## MnP-type PtSi, ε_biax = -1.5% in the (001) plane
DFT (PBEsol) results
longest Si–neighbour distance in the first coordination sphere: 2.811 Å
out-of-plane strain normal to (001): 1.515 %